Calculated properties

Sc2NO [R-3m]
functional: BEEF-vdW
density of states within about 0.2 eV of the Fermi level: 0.294 states/eV per atom
mean Fermi velocity: 6.103 10⁵ m/s
Drude plasma energy (mean over directions): 5.413 eV
Drude plasma energy (in the basal plane): 5.733 eV
Drude plasma energy (along c): 4.709 eV
resistivity times mean free path, ρλ (mean over directions): 11.28 10⁻¹⁶ Ω m²

ZrMo2SiC4 [P3m1]
functional: SevenNet-l3i5 (machine-learned potential)
remark: doubtful: it relaxed to a cell whose proportions differ from the given one's by over 8%
lowest optical phonon at the zone centre (negative if imaginary): 73.77 cm⁻¹